DFT results

trigonal BaMgPd2In2 [P-3m1, No. 164]
functional: PET-OMAD-S (machine-learned potential)
shear modulus (Hill average): 18.43 GPa
Young's modulus (Hill average): 49.49 GPa
elastic constant C11: 89.42 GPa
elastic constant C12: 42.47 GPa
elastic constant C13: 40.60 GPa
elastic constant C33: 58.18 GPa

monoclinic Hf5Se [C2/m, No. 12]
functional: DFT-r2SCAN
density of states within about 0.2 eV of the Fermi level: 0.912 states/eV per atom

cubic perovskite LiTaO3
functional: DFT-r2SCAN
mean electronic relative permittivity: 4.686
long-wavelength refractive index (mean over directions): 2.165
birefringence (extraordinary less ordinary index): 0.000
experiment: LiTaO3 (R3c): electronic permittivity 4.5 (single crystal, in the basal plane, 300 K, infrared reflectivity fit), refractive index 2.18, size of the birefringence 0.002 (at 632.8 nm)

monoclinic Ba3SrH6Br2 [Cm, No. 8]
functional: DFT-r2SCAN
highest zone-centre vibration of the computed cell: 998.1 cm⁻¹
energy of mixing from Ba2H3Br and Sr2H3Br in the P-3m1 structure: 6.757 meV/atom